DFT results

r2SCAN+rVV10 gives Mn2 Si1 Te4 [#49] a maximum atomic magnetic moment μ_max of 4.23 μB, a magnetic polarization J of 0.00 T and a lowest energy among non-FM spin configurations, referenced to FM of -306 meV per magnetic atom.

r2SCAN predicts that Mn1 Sb3 Ti2 [#194] has a maximum atomic magnetic moment μ_max of 3.96 μB, a magnetic polarization J of 0.35 T, an absolute DOS spin polarization at EF of 6 % and a lowest energy among non-FM spin configurations, referenced to FM of 32 meV per magnetic atom.

r2SCAN gives Mg1 Mn2 P4 Rh2 [#14] a maximum atomic magnetic moment μ_max of 2.64 μB, a magnetic polarization J of 0.00 T, an absolute DOS spin polarization at EF of 0.00 % and a lowest energy among non-FM spin configurations, referenced to FM of -51 meV per magnetic atom.

Measurements on Co1 Mn1 Sn1 (Ni2In type, P63/mmc) find a saturation moment per atom of 0.7 μB. r2SCAN predicts that Co1 Mn1 Sn1 [#63] has a maximum atomic magnetic moment μ_max of 3.67 μB, a magnetic polarization J of 0.00 T, an absolute DOS spin polarization at EF of 0.00 % and a lowest energy among non-FM spin configurations, referenced to FM of -8 meV per magnetic atom.

r2SCAN gives TiMn3Co8Si4 [Pm-3m] a maximum atomic magnetic moment μ_max of 3.17 μB, a magnetic polarization J of 1.12 T, an absolute DOS spin polarization at EF of 100 % and a lowest energy among non-FM spin configurations, referenced to FM of 115 meV per magnetic atom.

r2SCAN predicts that Ag1 C1 Mo6 [#107] (remark: the magnetic order is undecided) has a maximum atomic magnetic moment μ_max of 0.14 μB, a magnetic polarization J of 0.01 T, an absolute DOS spin polarization at EF of 2 % and a lowest energy among non-FM spin configurations, referenced to FM of 1 meV per magnetic atom.

r2SCAN predicts that Ti2CuSn [I4/mmm] has a maximum atomic magnetic moment μ_max of 0.99 μB, a magnetic polarization J of 0.00 T, an absolute DOS spin polarization at EF of 0.00 % and a lowest energy among non-FM spin configurations, referenced to FM of -51 meV per magnetic atom.

r2SCAN+U gives Ni1 O6 W2 [#60] a maximum atomic magnetic moment μ_max of 1.69 μB, a magnetic polarization J of 0.00 T and a lowest energy among non-FM spin configurations, referenced to FM of -22 meV per magnetic atom.

r2SCAN+rVV10 gives Co2 Cu1 Se3 [#156] (remark: the magnetic order is undecided) a maximum atomic magnetic moment μ_max of 1.93 μB, a magnetic polarization J of 0.04 T and an absolute DOS spin polarization at EF of 15 %.

r2SCAN+rVV10 gives Ni1 S5 Zn3 [#31] a maximum atomic magnetic moment μ_max of 1.38 μB and a lowest energy among non-FM spin configurations, referenced to FM of -101 meV per magnetic atom.

r2SCAN+U gives F36 Fe5 K1 Ti5 [#10] (remark: the magnetic order is undecided) a maximum atomic magnetic moment μ_max of 4.08 μB, a magnetic polarization J of 0.08 T and a lowest energy among non-FM spin configurations, referenced to FM of -45 meV per magnetic atom.

r2SCAN+U+rVV10 gives Bi3 Ni1 O6 [#14] a maximum atomic magnetic moment μ_max of 1.61 μB, a magnetic polarization J of 0.09 T and a lowest energy among non-FM spin configurations, referenced to FM of 46.9 meV per magnetic atom.